Computed values

an O vacancy near the interface of amorphous SiO2 on amorphous InGaZnO4 (model 2), 2.1 Å into the amorphous InGaZnO4 from interface 2 / TASK (remark: one site in one model; one charge is only metastable; a lower structure may be missing; the same calculation in HSE06 missed its lab check) / transition level above valence band of amorphous InGaZnO4 (+2/+1) 3.75 eV